| formula | symmetry | case | functional | result |
|---|---|---|---|---|
| MgHgTe2 | R3m | Na substituting for Mg, 1 in 7 | DFT (LDA) | computed maximum bandgap in the neighbourhood of the Fermi energy 0.293 eV; computed E_LUMO − E_HOMO 0.000 eV |
| Mg2Cd3HgTe6 | C2 | - | PBE+D3 | formation enthalpy -0.5 eV per atom |
| Bi2Sb4Te9 | Cm | - | r²SCAN+D3(BJ) | computed minimum direct band gap 0.428 eV |
| ScAu3 | P63/mmc | neutral Au interstitial, 24-atom cell, Sc-rich | SevenNet-l3i5 (machine-learned potential) | E_form 2.9 eV |
| Hf5ZrNi3Pt3Ge6 | Pmm2 | - | DFT-PBEsol | formation enthalpy -0.9 eV per atom |
| Co4HfZrSi3Ge | Amm2 | - | DFT-PBE | density of states within about 0.4 eV of the Fermi energy 0.637 states/eV per atom; mixing enthalpy with respect to Cmmm Co4HfZrSi4 and Cmmm Co4HfZrGe4 1.955 meV atom⁻¹ |
| Cd7HgSe6Te2 | Amm2 | I substitutional on Se (ISe) (site 4 of 4), 1/12 substitution | DFT-PBEsol | energy of substitution 0.6 eV |
| alpha-Sn | Fd-3m | (110) surface, 6.9 Å film, hydrogen-capped | DFT (LDA) | electron affinity (EA) 3.6 eV |